DFT results

rock-salt PbSe (Fm-3m), (001) surface, 9.2 Å film | r²SCAN+rVV10 | electron affinity 3.58 eV [measured: PbSe (Fm-3m): electron affinity = 4.2 eV]
CaCl2, (111) film, about 8 Å thick, with Br for the outermost Cl | HSE06@PBE | ionization potential 8.28 eV
Li4NH, (001) film, about 10 Å thick, with Na for the outermost Li | PBEsol | density of states within about 0.2 eV of the Fermi level 0.325 states/eV per atom
GaIn5Te2Se4 (Cm, #8) | PBE+D3(BJ) | volume 30.3 Å³ per atom
ZrHfCa2S6 (R3, #146), substitutional arsenic on the sulfur site (As_S) (site 2 of 2), site fraction 1/18 | PBE | substitution energy 2.57 eV
perovskite potassium tantalate, substitutional barium on the potassium site (Ba_K), Ba doping level: 14.3% | PBEsol | lattice constant a 4.001 Å | mean distance from the doped site to its 12 nearest neighbours 2.811 Å | change in volume per atom 1.046 %
CdHgSTe (R3m), (11-20) surface, 4.5 Å film | HSE06+D3(BJ)-ATM | theoretical smallest direct gap 2.312 eV
CdMgTeS (Cm, #8) | PET-MAD-S 1.6+D3(BJ) (machine-learned potential) | energy of mixing from MgCdS2 and MgCdTe2 in the P3m1 structure 31.92 meV/atom
orthorhombic dimolybdenum carbide(010) surface, film thickness 12.1 Å | PBE | work function 4.13 eV [measured: Mo2C (phase not stated): work function = 4.74 eV]
Ga2BaAs2(010) surface (P2_1/c, #14), film thickness 14.8 Å | BLYP+D3 | electron affinity 1.99 eV
zirconium trialuminide (C2/m, #12) | SCAN | density of states within about 0.4 eV of the Fermi level 0.248 states/eV per atom
IrRu5 (R32, #155), neutral iridium monovacancy (V_Ir), periodic cell with 24 atoms | r2SCAN | mean outward shift of the defect site's first shell of neighbours -0.031 Å | largest shift of a host atom 0.052 Å
SiGe5P6, two-dimensional crystal | PBE | ionization potential 5.72 eV
VTaC2(110) surface (P4/mmm, #123), film thickness 8.6 Å | PBEsol | surface energy 1.59 J/m²
NbP (I41md) | PBE (remark: doubtful: it includes the strain energy of another functional's geometry) | energy of formation -1.02 eV per atom
B2CSe, sheet | LDA (remark: doubtful) | ionization potential 3.96 eV